Crystal & Symmetry & System & Theory & Remark & Result \\
\hline
zinc-blende aluminum phosphide & - & Br at the P position, with 6.25% bromine & r2SCAN meta-GGA & - & lattice constant a 5.500 Å; mean distance from the doped site to its 4 nearest neighbours 2.777 Å; change in volume per atom 1.196 % \\
BaRh6Si4 & P-6m2 & Pb substituting for Si (9-fold site), 1 in 12 & r2SCAN meta-GGA & - & lattice constant a 7.176 Å; lattice constant c 3.840 Å; mean distance from the doped site to its 9 nearest neighbours 2.655 Å; change in volume per atom 3.125 % \\
monoclinic HfWS2Te2 & Cm & - & rev-vdW-DF2 & - & lattice constant a 6.026 Å; lattice constant b 3.491 Å; lattice constant c 13.28 Å; density 8.102 g/cm³; mean distance to the nearest neighbour 2.595 Å; mean distance from W to its 6 nearest neighbours 2.609 Å \\
LiPbTeF & P4/nmm & - & HSE06 hybrid DFT & - & lattice constant a 4.273 Å; lattice constant c 9.646 Å; density 6.803 g/cm³; mean distance to the nearest neighbour 2.669 Å; mean distance from Li to its 8 nearest neighbours 2.892 Å \\
cubic Yb3InC & Pm-3m & - & r2SCAN meta-GGA & doubtful & lattice constant a 4.890 Å \\
Ge3Si2C3 & Fmm2 & - & HSE06 hybrid DFT & - & lattice constant a 6.689 Å; lattice constant b 6.769 Å; lattice constant c 9.401 Å \\
FeGa & R-3m & Bi substituting for Fe (site 1 of 3), 1 in 13 & r2SCAN meta-GGA & - & lattice constant a 13.05 Å; lattice constant c 7.617 Å; mean distance from the doped site to its 12 nearest neighbours 2.794 Å; change in volume per atom 8.372 % \\
monoclinic Sn2GeSi3N8 & C2/m & Ga at the Ge position, substituted fraction x = 1/4 & r2SCAN meta-GGA & - & lattice constant a 10.06 Å; lattice constant b 5.884 Å; lattice constant c 5.854 Å; mean distance from the doped site to its 6 nearest neighbours 2.089 Å; change in volume per atom 0.156 % \\